{"compound": "ordered SnSe0.5Te0.5", "system": "ultrathin sheet", "method": "HSE03", "E_vac − E_CBM [eV]": 3.55}
{"compound": "Bi5SbSeTe8", "system": "ultrathin sheet", "method": "revPBE+D3(BJ)", "E_vac − E_CBM [eV]": 4.47}
{"compound": "BiSbSe2Te", "system": "sheet", "method": "HSE06@PBE", "E_vac − E_CBM [eV]": 4.62}
{"compound": "nickel chloride NiCl2", "system": "ultrathin sheet, biaxial in-plane strain ε = -1.2%", "method": "DFT-r2SCAN", "E_vac − E_CBM [eV]": 4.89}